r2SCAN meta-GGA predicts that TiCaF6 (space group R-3) has a maximum zone-center phonon frequency without the nonanalytic correction of 647 cm⁻¹, a Raman shift of the strongest line from 120 to 400 cm⁻¹ of 275 cm⁻¹, an absolute Raman efficiency of the dominant line in the 120–400 cm⁻¹ window of 21.1 10⁻⁹ per cm and steradian, a total Raman efficiency S_tot in the 120–400 cm⁻¹ window without LO lines of 30.9 10⁻⁹ per cm and steradian and a Raman area ratio A_peak/A_total (strongest peak within 120–400 cm⁻¹ over full spectrum) of 23 %.
r2SCAN+rVV10 predicts that PtRb3CsH4 (space group I4mm) has a maximum zone-center phonon frequency without the nonanalytic correction of 1971 cm⁻¹, a wavenumber of the most intense infrared absorption band of 403 cm⁻¹, a fraction of the total IR intensity in the strongest line of 42 %, an integrated molar absorption coefficient of the strongest IR line of 3626 km/mol per formula unit and a volume-normalized sum of all IR mode intensities of 38.02 km/mol per Å³.
r2SCAN meta-GGA gives Tl4Ba (space group I4/mmm) a maximum zone-center phonon frequency without the nonanalytic correction of 107 cm⁻¹ and a lowest optical phonon frequency of -12 cm⁻¹.
r2SCAN meta-GGA gives HfKCsCl6 (space group F-43m) a maximum zone-center phonon frequency without the nonanalytic correction of 331 cm⁻¹, a Raman shift of the strongest line from 120 to 400 cm⁻¹ of 165 cm⁻¹, an absolute Raman efficiency of the dominant line in the 120–400 cm⁻¹ window of 171.6 10⁻⁹ per cm and steradian, a total Raman efficiency S_tot in the 120–400 cm⁻¹ window without LO lines of 285.1 10⁻⁹ per cm and steradian and a Raman area ratio A_peak/A_total (strongest peak within 120–400 cm⁻¹ over full spectrum) of 58 %.
r2SCAN meta-GGA gives tetragonal LaOCl (space group P4/nmm) a maximum zone-center phonon frequency without the nonanalytic correction of 464 cm⁻¹, a Raman shift of the strongest line from 120 to 400 cm⁻¹ of 318 cm⁻¹, an absolute Raman efficiency of the dominant line in the 120–400 cm⁻¹ window of 145.1 10⁻⁹ per cm and steradian, a total Raman efficiency S_tot in the 120–400 cm⁻¹ window without LO lines of 259.0 10⁻⁹ per cm and steradian and a Raman area ratio A_peak/A_total (strongest peak within 120–400 cm⁻¹ over full spectrum) of 33 %.